[DFT (PBEsol)] BaTi2SnO6 (Fm-3m, #225): density = 6.059 g/cm³, mean distance to the nearest neighbour = 2.135 Å, lattice constant a = 7.888 Å, mean distance from the Ba site to its 12 nearest neighbours = 2.789 Å
[DFT (PBEsol)] HgTe (I-4m2, #119): density = 7.881 g/cm³, mean distance to the nearest neighbour = 2.821 Å, lattice constant a = 4.612 Å, lattice constant c = 6.503 Å, mean distance from the Hg site to its 4 nearest neighbours = 2.821 Å; vs experiment: HgTe (zincblende, F-43m): density 8.1 g/cm³ (300 K)
[DFT (PBE)] In3B5C (Amm2, #38): density = 5.796 g/cm³, mean distance to the nearest neighbour = 1.957 Å, lattice constant a = 5.213 Å, lattice constant b = 2.791 Å, lattice constant c = 16.17 Å, mean distance from the In site to its 12 nearest neighbours = 2.946 Å
[DFT (PBEsol)] YScN2 (Fd-3m): density = 5.281 g/cm³, mean distance to the nearest neighbour = 2.313 Å, lattice constant a = 9.338 Å
[DFT-LDA] Fe4SnSi3 (R3, #146): density = 7.583 g/cm³, mean distance to the nearest neighbour = 2.308 Å, lattice constant a = 6.343 Å, lattice constant c = 8.040 Å, mean distance from the Sn site to its 13 nearest neighbours = 2.645 Å
[r2SCAN meta-GGA] Hf3SnO8 (Amm2, #38): density = 9.753 g/cm³, mean distance to the nearest neighbour = 2.034 Å, lattice constant a = 3.546 Å, lattice constant b = 7.162 Å, lattice constant c = 10.49 Å, mean distance from the Sn site to its 4 nearest neighbours = 2.042 Å
[DFT (PBEsol)] KLa2TaO6 (P21/c, #14): density = 6.416 g/cm³, mean distance to the nearest neighbour = 2.118 Å, lattice constant a = 5.737 Å, lattice constant b = 6.235 Å, lattice constant c = 10.22 Å, β of the conventional cell = 122.8 °
[rev-vdW-DF2] Ge4S2SeTe (Pm, #6), 44% unlike-species pairs, Pm ordering: density = 4.941 g/cm³, mean distance to the nearest neighbour = 2.530 Å